Simulation summary

## RuPt5Pd4 (#123)
GGA-PBEsol results
remark: without LO-TO splitting
ω_max(Γ): 225 cm^-1